Compound; Symmetry; Theory; Result
Si1 Te8 V4; F-43m; r²SCAN; "density of states within about 0.4 eV of the Fermi level 0.444 states/eV per atom; spin polarisation near the Fermi level 82.13 %; largest spin moment on one atom 2.128 μB"
titanium cobalt silicide TiCoSi; P4/nmm; SCAN; density of states within about 0.4 eV of the Fermi level 0.628 states/eV per atom